α-gallium(III) nitride, Be(Ga)-Ca(Ga) associate, charge -1, spin 1/2, about C1 symmetry, nucleus: Ga with 4 N at 1.91 to 1.98 Å, 1.98 Å from the atom with the most spin
functional: DD-PBE0 on HSE06 geometries
remark: the isotropic part lacks core polarization
isotropic ⁶⁹Ga hyperfine coupling a: -81.1 MHz
axial ⁶⁹Ga hyperfine coupling b (A∥ = a + 2b): -2.49 MHz